Simulation summary

LaPd6Sn [P4/mmm]
functional: DFT-r2SCAN
interband ε_2 at 0.5 eV: 16
interband ε_2 at 0.75 eV: 13
interband ε_2 at 1 eV: 24
interband ε_2 at 1.25 eV: 33
interband ε_2 at 1.5 eV: 37
interband ε_2 at 2 eV: 23